Simulation summary

[r2SCAN+rVV10 with HSE06 band edges] Fd-3m HfMo2(100) on I-42m Cu2HgGeS4(001) (remark: this method failed a lab check: a barrier's change between two metals on one substrate): n-SBH = 0.59 eV, p-SBH = 0.50 eV
[r2SCAN with hybrid band edges] amorphous Y0.9Nb0.1O1.6 on monolayer WSe2 (remark: a learned potential made the glass; this method failed its lab check): conduction band offset (CBO, Y0.9Nb0.1O1.6 relative to WSe2) = 2.531 eV, valence band offset (VBO, barrier for holes) = 1.403 eV
[r2SCAN with HSE06 band edges] TiIr on Ge(001) (remark: this method failed its lab check): n-SBH = 0.46 eV, p-SBH = 0.19 eV
[r2SCAN with HSE06 band edges] MoB on diamond(110) (remark: this method failed its lab check): n-SBH = 4.31 eV, p-SBH = 0.99 eV
[r2SCAN with HSE06 band edges] c-BN(110)–ScP interface (remark: this method failed its lab check): n-SBH = 3.27 eV, p-SBH = 2.51 eV
[r2SCAN with HSE06 band edges] Hf2Pd on Ge(110) (remark: this method failed its lab check): n-SBH = 0.52 eV, p-SBH = 0.13 eV
[r2SCAN with HSE06 band edges] Ge(001)–TaAl3 interface (remark: this method failed its lab check): n-SBH = 0.57 eV, p-SBH = 0.08 eV
[r2SCAN+rVV10 with HSE06 band edges] PtSn2(110)/HgCdTe2(100) [zincblende (110)] Schottky contact (remark: this method failed a lab check: a barrier's change between two metals on one substrate): n-SBH = -0.09 eV, p-SBH = 0.52 eV
[r2SCAN with HSE06 band edges] InAs(001)–HfSi interface (remark: this method failed a lab check: a barrier's change between two contacts on one III–V crystal; this method failed a lab check: a barrier's change between two nitrides or other such compounds on Si or Ge): n-SBH = -0.40 eV, p-SBH = 0.65 eV
[r2SCAN with HSE06 band edges] AlN(000-1)–PtGe interface (remark: this method failed its lab check): n-SBH = 2.56 eV, p-SBH = 3.05 eV
[r2SCAN+rVV10 with HSE06 band edges] Fm-3m Ir(100) on Fm-3m LaN(100) (remark: this method failed a lab check: a barrier's change between two metals on one substrate): n-SBH = -0.15 eV, p-SBH = 0.80 eV
[r2SCAN+rVV10 with HSE06 band edges] CuAu(101) coating on CdF2(110): n-SBH = 0.93 eV
[r2SCAN with HSE06 band edges] Si(111)–ScSi interface, with interfacial N (remark: this method failed its lab check): n-SBH = 0.39 eV, p-SBH = 0.72 eV
[r2SCAN with HSE06 band edges] CdSe(0001)–V3Si interface (remark: this method failed a lab check: a barrier's change between two contacts on one III–V crystal; this method failed a lab check: a barrier's change between two nitrides or other such compounds on Si or Ge): n-SBH = -0.30 eV, p-SBH = 1.72 eV
[r2SCAN+rVV10 with HSE06 band edges] CoSi2(111)/Zr2N2S(0001) Schottky contact (remark: this method failed a lab check: a barrier's change between two metals on one substrate): n-SBH = 0.04 eV, p-SBH = 1.39 eV
[r2SCAN with HSE06 band edges] MgAg on InGaAs2(001) (remark: this method failed its lab check): n-SBH = -0.23 eV, p-SBH = 0.75 eV